Computed values

Compound  Space group  System  Theory  Remark  Result
ordered BeSn₀.₅Si₀.₅P₂  I4̄, No. 82  -  DFT (r2SCAN)  -  calculated largest energy gap near the Fermi level 1.172 eV; calculated HOMO-LUMO energy gap ΔE_HL 1.172 eV
CCrGaNb  P6₃mc, No. 186  (112̄0)-oriented surface, 6.0 Å film  DFT (PBEsol)  -  surface energy 2.7 J/m^2
Ag2PbBr4  C2/m  (110) surface, 12.7 Å film  HSE03  doubtful: it includes the strain energy of another functional's geometry  surface energy 0.1 J/m^2
Ag₇Cu₂  R3̄, No. 148  cadmium atom occupying a copper lattice site, 1 in 8  DFT (r2SCAN)  -  lattice parameter a 4.947 Å; unit-cell edge length c 20.74 Å; average distance from the impurity site to the 12 nearest atoms 2.889 Å; lattice volume change on a per-atom basis 1.314 %